Computed values

With r²SCAN, we obtain for barium orthogermanate (space group #33) a me*[001] of 0.41 m_0, a me*[010] of 0.42 m_0 and an electron effective mass along the a axis of 0.49 m_0.
Calculations on Li2Fe2Mo3O12 (space group Pbcn) with r²SCAN+U yield a me*[010] of 7.2 m_0, a me*[001] of 14 m_0 and an electron effective mass along the a axis of 17 m_0.
Calculations on Fe3(BO3)F3 (space group P63/m) with r²SCAN+U yield an electron mass m* in the basal (ab) plane of 0.61 m_0 and a me*[001] of 0.43 m_0.
With r²SCAN+rVV10, we obtain for YInS3 (space group #11) a me*[010] of 0.37 m_0, an electron effective mass me* at 19° from a of 0.91 m_0 and an electron m* at 19° relative to the a–b plane normal of 2.1 m_0.
With r²SCAN, we obtain for Ag2SnF6 (space group #136) an electron mass m* in the basal (ab) plane of 0.52 m_0 and a me*[001] of 0.50 m_0.
Calculations on C14H14BrF3O2 (space group #2) with r²SCAN+rVV10 yield an electron m* at 19° relative to the a–b plane normal of 1.7 m_0, an electron effective mass me* at 11° from a of 2.7 m_0 and a me* at 6° from the (010) plane normal of 15 m_0.
Calculations on KBa4(BO3)3 (space group Ama2) with r²SCAN yield an electron effective mass along the a axis of 0.54 m_0, a me*[010] of 0.55 m_0 and a me*[001] of 0.72 m_0.
With r²SCAN, we obtain for YGa2BO6 (space group #15) an electron effective mass in a direction tilted 13 degrees from the c axis of 0.50 m_0 and an electron effective mass perpendicular to that direction of 0.47 m_0.